Sc4SnBiN2 (P-6m2), (11-20) surface, 6.6 Å film by HSE06 -> density of states N(E) averaged over approximately E_F ± 0.2 eV 0.523 states/eV per atom
RuNiAl12 (#38), neutral H interstitial defect, 28-atom host supercell, chemical potentials taken from the elemental phases by LDA (remark: doubtful: it includes the strain energy of another functional's geometry) -> ΔE_f 0.42 eV
Nb3Mo13 (#38), neutral C interstitial defect, 32-atom host supercell by MS-B86bl -> density of states N(E) averaged over approximately E_F ± 0.4 eV 0.569 states/eV per atom
Cs2GeSe4 (#2) by MVS -> calculated largest eigenvalue gap in the neighborhood of the Fermi level 2.535 eV, calculated HOMO-LUMO gap 2.535 eV
YCuBi2(100) slab (#129), d_slab = 9.0 Å by r²SCAN -> electron work function 3.93 eV
SmCoSb2(100) slab (#129), d_slab = 4.3 Å by PBEsol -> mean NN distance 2.621 Å, geometric slab thickness excluding atomic radii 3.137 Å, minimum distance between any two atoms 2.469 Å
Mn2FeSn (F-43m) by HSE06 -> density of states N(E) averaged over approximately E_F ± 0.2 eV 0.562 states/eV per atom, spin polarization P close to the Fermi level -63.94 %, largest single-site spin moment (m_max) 4.051 μB
Zr3Ta5C8 (#8), neutral antisite Zr on the Ta sublattice (site 3 of 5), 48-atom host supercell by r²SCAN -> average outward displacement of the defect's nearest neighbors 0.051 Å, largest displacement of a host atom 0.056 Å
Fe3Co4, (001) slab, approx. thickness: 10 Å, orientation: {100} (parent cubic basis), substitution: Pd for outermost Co by r²SCAN -> magnetic moment 1.92 μB per atom
Mg5Rh6Bi (C2/m), neutral Mg-on-Rh antisite (8-fold site), 36-atom cell, from the pure elements by r²SCAN -> ΔE_f 0.55 eV
Ti6Cr2C3N5 (P1), neutral C vacancy (site 2 of 3), 32-atom cell by r²SCAN -> average outward displacement of the defect's nearest neighbors 0.087 Å, largest displacement of a host atom 0.106 Å
TiNbC (#160) by optPBE-vdW -> density of states N(E) averaged over approximately E_F ± 0.2 eV 0.767 states/eV per atom, mean carrier speed at the Fermi energy 3.179 10⁵ m/s
Sr3AgIn(001) slab (#63), d_slab = 8.5 Å by GAM -> density of states N(E) averaged over approximately E_F ± 0.2 eV 0.974 states/eV per atom
ZnPb3Se4 (#221) by r²SCAN -> mass per unit volume 7.654 g cm⁻³, mean NN distance 3.007 Å, a-axis lattice constant 6.015 Å, mean bond length at the Pb site for 6-fold coordination 3.007 Å, mean bond length at the Zn site for 6-fold coordination 3.007 Å
RbCaSb(100) slab (#129), d_slab = 8.0 Å by HSE06 -> surface energy per unit area 0.46 J/m2
Hf5Pd3(110) slab (#123), d_slab = 4.6 Å by HSE06 -> calculated E_g 0.00 eV
As5P3 (#1) by r2SCAN+D3(BJ) -> enthalpy of formation 0.04 eV/atom
Fr2ThI6 (P-3m1), (10-10) surface, 14.5 Å film by HSE06 -> E_vac − E_VBM 6.26 eV
MgYCoCu3 (#160) by r²SCAN -> enthalpy of formation -0.12 eV/atom
HfPd8Al2 (Immm), (001) surface, 12.2 Å film by PBEsol -> density of states N(E) averaged over approximately E_F ± 0.2 eV 0.329 states/eV per atom
Nb6Mo5Mn (#71), neutral H interstitial defect, 24-atom host supercell by r²SCAN -> largest displacement of a host atom 0.123 Å
Na4InBr5, (100) slab, approx. thickness: 14 Å, orientation: {310} (parent cubic basis), substitution: Ag for outermost Na by HSE06 -> E_vac − E_VBM 4.95 eV
Ca2IrInN (P4/mmm), C substituting for N, 1 in 6 by r²SCAN -> density of states N(E) averaged over approximately E_F ± 0.4 eV 0.406 states/eV per atom
Ti2Mo6CN3 (#5), N-site P (next to 6 Mo), on 1 of 9 sublattice sites by PBEsol -> density of states N(E) averaged over approximately E_F ± 0.4 eV 0.513 states/eV per atom
W4C3 (#166) by PET-OMat-S (machine-learned potential) -> incompressibility 323 GPa
WCo8 (#139) by MACE-MPA-0 (machine-learned potential) -> incompressibility 219 GPa
BaSrPd2Zn2 (P-3m1), neutral Pd vacancy, 24-atom cell by PBEsol -> density of states N(E) averaged over approximately E_F ± 0.4 eV 0.453 states/eV per atom
La4Pd4Zn3Sn (#6) by r2SCAN+SOC (remark: doubtful: it includes the strain energy of another functional's geometry) -> enthalpy of formation -0.78 eV/atom
Zr5InPb3 (#193), Zr-site Na (7-fold site), on 1 of 20 sublattice sites by r²SCAN -> density of states N(E) averaged over approximately E_F ± 0.4 eV 0.666 states/eV per atom
La6ZnBi2 (P-62m), Al substituting for Zn, 16.7% Al by r²SCAN (remark: doubtful: the cells may differ in a second way, such as a distortion that only some of them made, so their differences needn't come from the stated change) -> density of states N(E) averaged over approximately E_F ± 0.4 eV 1.088 states/eV per atom
Sr3As2 (Immm) by HSE06 -> calculated E_g 0.70 eV
Sr8AuP5 (#82), neutral Sr vacancy defect (site 1 of 2), 28-atom host supercell by r²SCAN -> average outward displacement of the defect's nearest neighbors -0.054 Å, largest displacement of a host atom 0.580 Å